Q: What does r2SCAN meta-GGA give for the neutral point defect V_Cu (site 2 of 3) in hexagonal AuCu₆Sn₅ (space group No. 187) (calculated in a cell of 36 atoms)?
A: The mean outward relaxation of the nearest neighbours around the defect is -0.056 Å and the largest atomic shift in the host crystal is 0.112 Å.

Task: estimate the GGA-PBEsol result for the neutral point defect Cr_Nb in rhombohedral CrNbCN (space group No. 160) (28-atom cell, μi = μi(pure element)) (remark: doubtful).
Answer: E_f 1.7 eV

Task: estimate the MACE-MPA-0 (machine-learned potential) result for cubic ZrIrCoZn (space group No. 216).
Answer: polycrystalline longitudinal elastic wave velocity vl 4.861 km s⁻¹, aggregate shear-wave velocity VS 2.336 km s⁻¹ and elastic-constant Debye temperature TD 316.6 K

Task: estimate the HSE12 result for the (110) facet of cubic RhInBi (space group No. 216) (20.5 Å slab).
Answer: average DOS within approximately ±0.2 eV of the Fermi level 0.345 states/eV per atom

Task: estimate the GGA-PBEsol result for the (10-10) surface of MgLaPd2Ge2 (space group P-3m1) (15.0 Å film).
Answer: average DOS within approximately ±0.2 eV of the Fermi level 0.583 states/eV per atom

Q: What does PBEsol+DMFT give for the (100) surface of CaRh2Si2 (space group I4/mmm) (4.0 Å film)?
A: The calculated E_gap is 0.0 eV.

Task: estimate the r2SCAN meta-GGA result for the point defect K_Sr (11-fold site) in tetragonal Sr₃Sn₄Sb (space group No. 140) (1 out of 12).
Answer: a-axis length 8.979 Å, c-axis length 12.86 Å, mean dopant-site bond length (CN = 11) 3.734 Å and relative change in volume per atom 0.634 %

Task: estimate the r2SCAN meta-GGA result for tetragonal TiAlIr₂Co₈ (space group No. 115) (remark: doubtful).
Answer: net magnetization 1.2 μB per atom

Q: What does PET-OMat-S (machine-learned potential) give for rhombohedral ordered Cs₀.₈K₀.₂H (space group No. 166)?
A: The heat of formation is -0.2 eV per atom.

Q: What does MS1 give for the (110) facet of cubic Fr₂PdH₆ (space group No. 225) (12.8 Å slab)?
A: The IP is 5.3 eV.

Q: What does GGA-PBEsol give for the point defect P_O (next to 2 Hf, 1 Mg and 1 Zn) in orthorhombic MgZnHfO₄ (space group No. 74) (1 out of 16)?
A: The calculated maximum bandgap in the neighbourhood of the Fermi energy is 0.846 eV and the calculated energy gap between occupied and unoccupied states is 0.042 eV.

Task: estimate the r2SCAN+D3(BJ) result for a two-dimensional crystal of monoclinic Ti₂VSe₆ (space group No. 12) (1 ML) (remark: doubtful: it includes the strain energy of another functional's geometry).
Answer: heat of formation -1.0 eV per atom

Task: estimate the HISS+SOC result for the (100) surface of Ba4PBiO (space group I4mm) (12.8 Å film) (remark: doubtful: it includes the strain energy of another functional's geometry).
Answer: surface energy γ 0.5 J/m2

Q: What does HSE06 hybrid DFT give for the (100) facet of tetragonal Hf₂TiGa₂ (space group No. 127) (10.4 Å slab)?
A: The work function φ is 4.0 eV.

Task: estimate the r2SCAN meta-GGA result for Cu2AlBSe4 (space group I-4).
Answer: calculated maximum bandgap in the neighbourhood of the Fermi energy 1.829 eV and calculated energy gap between occupied and unoccupied states 1.829 eV

Q: What does HSE06 hybrid DFT give for the point defect Zn_Cu in orthorhombic BaCu₂Al₃ (space group No. 63) (1 out of 8)?
A: The average DOS within approximately ±0.4 eV of the Fermi level is 0.213 states/eV per atom.

Task: estimate the GGA-PBEsol result for the point defect Mo_Nb in tetragonal potassium niobium oxide (1 out of 6).
Answer: ΔE_sub 2.6 eV

Q: What does r2SCAN meta-GGA give for the (010) facet of monoclinic SrMn₂F₆ (space group No. 12) (6.1 Å slab) (remark: not the ground state)?
A: The EA is 1.7 eV.

Q: What does r2SCAN+D3(BJ) give for Sb substituting for Ti (site 2 of 2) in BaTiO3 (space group C2221) (1 in 6)?
A: The ΔE_sub is 6.3 eV.

Q: What does HSE06 hybrid DFT give for tetragonal Ti₄Ru₂NiPtBi₄ (space group No. 82)?
A: The average volume per atom is 20 Å^3/atom.

Q: What does r2SCAN meta-GGA give for the point defect Se_Cu in orthorhombic dicalcium cuprate (space group No. 71) (1 out of 5)?
A: The a-axis length is 3.262 Å, the b is 3.811 Å, the c-axis length is 12.18 Å, the mean dopant-site bond length (CN = 4) is 2.025 Å and the relative change in volume per atom is 1.810 %.

Task: estimate the r2SCAN meta-GGA result for the point defect Ga_Al (11-fold site) in hexagonal IrAl₃ (space group No. 194) (1.85% Ga doping).
Answer: a-axis length 4.271 Å, c-axis length 7.745 Å, mean dopant-site bond length (CN = 11) 2.757 Å and relative change in volume per atom 0.039 %

Q: What does GGA-PBEsol give for trigonal Hf₃NbMn₈ (space group No. 156)?
A: The a-axis length is 4.813 Å and the c-axis length is 7.974 Å.

Q: What does DD-RSH-CAM give for O substituting for F (site 3 of 3) in SrGaF5 (space group C2/c) (1 in 20) (remark: doubtful)?
A: The calculated maximum bandgap in the neighbourhood of the Fermi energy is 9.456 eV.

Q: What does r2SCAN meta-GGA give for the neutral point defect In_P in trigonal In₂GaP₂As (space group No. 164) (24-atom cell, μi = μi(pure element))?
A: The E_f is 0.2 eV.

Task: estimate the GGA-PBEsol result for the (110) surface of LiTaIrAl (space group F-43m) (10.8 Å film).
Answer: calculated E_gap 0.0 eV

Task: estimate the mBEEF result for the (101̄0) facet of hexagonal RhPdAs (space group No. 189) (16.7 Å slab) (remark: doubtful: it includes the strain energy of another functional's geometry).
Answer: surface energy γ 1.3 J/m2

Q: What does GGA-PBEsol give for tetragonal Y₃RuNi₂ (space group No. 123)?
A: The heat of formation is -0.4 eV per atom.

Task: estimate the GGA-PBEsol result for the neutral point defect V_N (site 1 of 2) in monoclinic ScInAlN₃ (space group No. 15) (36-atom cell, μi = μi(pure element)).
Answer: E_f 3.0 eV

Q: What does r2SCAN meta-GGA give for the neutral point defect V_Zn in hexagonal Ti₃ZnN₂ (space group No. 194) (48-atom cell, μi = μi(pure element))?
A: The E_f is 2.5 eV.

Q: What does r2SCAN meta-GGA give for the neutral point defect As_In (site 1 of 5) in triclinic In₅AlAs₄Sb₂ (space group No. 1) (24-atom cell, μi = μi(pure element))?
A: The E_f is 1.9 eV.

Q: What does GGA-PBEsol give for Sc4Au3Ge (space group R-3m)?
A: The average DOS within approximately ±0.4 eV of the Fermi level is 0.834 states/eV per atom.